DFT results

[transition-state theory on RPBE//r2SCAN+rVV10] slab of Si(100)-(2×1) with one NH2 and one H bonded to every dimer, NH2 lining one side of the row and H the other, etch step (*Si)2(*SiH)Si(NH2) + H2O(g) + H2O(g) → (*Si)(*SiH)Si(NH2)(OH) + *SiH + H2O(g) (H2O breaking the Si-Si back bond, with a second H2O as the proton's relay), periodic slab with a lateral area of 1.18 nm² (remark: r2SCAN+rVV10 missed its lab check on barriers): log10 of the rate constant in s⁻¹ for reaction from the adsorbed state at 25 °C = -22.1
[transition-state theory on rev-vdW-DF2//r2SCAN+rVV10] clean Si(001)-(2×1) with one Sb atom in the nearest equivalent top-layer site not bonded to the reaction site, reaction SiH4(g) → SiH3* + H* (dissociative adsorption) at the two atoms of one dimer (bare Si and bare Si), 2.36 nm² slab cell (remark: r2SCAN+rVV10 missed its lab check on barriers): log10 of the rate constant in s⁻¹ from the adsorbed state at 800 °C = 10.6